DFT results

1. crystalline germanium (Fd-3m) with 3.4×10²⁰ cm⁻³ of magnesium impurities occupying 0.781% of the lattice sites, periodically repeated neutral dopants, lattice constants fixed at the undoped r2SCAN values, no SOC, L-point conduction band edge: r2SCAN meta-GGA (remark: not checked against measurements; the band is ill-defined at some k-points) retained spectral weight (unfolded band, Fermi surface) 53 %, magnesium admixture in the band at the Fermi energy 2.1 %, site-projected band weight at the Fermi surface (replaced atom, before doping) 0.8 %
2. SiGe (space group F-43m) doped with 7.3×10²⁰ cm⁻³ V occupying 3.12% of the Si sublattice, ordered alloy, neutral dopants in a periodic supercell, undoped r2SCAN lattice parameters, without SOC: LAK on r2SCAN geometries (remark: not checked against measurements) retained spectral weight (unfolded band, Fermi surface) 72 %, vanadium admixture in the band at the Fermi energy 18 %, site-projected band weight at the Fermi surface (replaced atom, before doping) 1.3 %
3. CdTe (space group F-43m) doped with 4.5×10²⁰ cm⁻³ Cu occupying 3.12% of the Cd sublattice, ordered doping with neutral centers, lattice parameters constrained to undoped r2SCAN+rVV10 values, excluding spin-orbit coupling: TASK on r2SCAN geometries (remark: not checked against measurements) retained spectral weight (unfolded band, Fermi surface) 65 %, copper admixture in the band at the Fermi energy 22 %, site-projected band weight at the Fermi surface (replaced atom, before doping) 0.5 %
4. InAs (space group F-43m) doped with 5.6×10²⁰ cm⁻³ Sn occupying 3.12% of the As sublattice, ordered doping with neutral centers, lattice parameters constrained to undoped r2SCAN+rVV10 values, excluding spin-orbit coupling: LAK on r2SCAN geometries (remark: not checked against measurements) retained spectral weight (unfolded band, Fermi surface) 59 %, tin admixture in the band at the Fermi energy 18 %, site-projected band weight at the Fermi surface (replaced atom, before doping) 2.3 %
5. BAs (space group F-43m) doped with 5.7×10²⁰ cm⁻³ Mg occupying 1.56% of the B sublattice, periodic charge-neutral doping, pristine r2SCAN lattice constants, SOC not included: TASK on r2SCAN geometries (remark: not checked against measurements) retained spectral weight (unfolded band, Fermi surface) 69 %, magnesium admixture in the band at the Fermi energy 1.9 %, site-projected band weight at the Fermi surface (replaced atom, before doping) 0.7 %
6. F-43m phase of GaAs with Hg-for-Ga substitution at 6.25% of the Ga positions (doping level 1.4×10²¹ cm⁻³), periodic charge-neutral doping, pristine r2SCAN lattice constants, SOC not included: TASK on r2SCAN geometries (remark: not checked against measurements) retained spectral weight (unfolded band, Fermi surface) 68 %, mercury admixture in the band at the Fermi energy 8.7 %, site-projected band weight at the Fermi surface (replaced atom, before doping) 1.7 %